At the r2SCAN+rVV10 level, the reaction MoCl3(μ-O)* + H2 → MoHCl2(μ-O)* + HCl on Si(100)-(2×1), with one H on each dimer atom, carrying the product of MoOCl4 → MoOCl3* + Cl* (opening one of the surface's Si-Si bonds) (1.18 nm² supercell) (remark: the precursor's own reaction is doubtful) shows a Mo–H bond length of the newly formed bond in the product of 1.67 Å. At the r2SCAN+rVV10 level, the reaction Mo(cht)(CO)2* + H2 → Mo(cht)(CO)(H2)* + CO on Cu2O(100) with 5.6 bridging OH per nm² (a model of copper's native oxide), carrying the product of Mo(cht)(CO)3 → Mo(cht)(CO)2* + CO (1.43 nm² supercell) shows a Mo–H bond length of the newly formed bond in the product of 1.82 Å. According to r2SCAN+rVV10, the reaction Mo(CO)2(NO)* + H2 → Mo(CO)(NO)(H2)* + CO on amorphous SiO2 with 4.1 OH per nm², carrying the product of O-H* + Mo(MeCp)(CO)2(NO) → O-Mo(CO)2(NO)* + MeCpH (1.45 nm² supercell) (remark: one patch of a glass that a learned potential made; the slab has a lower form) has a Mo–H bond length of the newly formed bond in the product of 1.74 Å.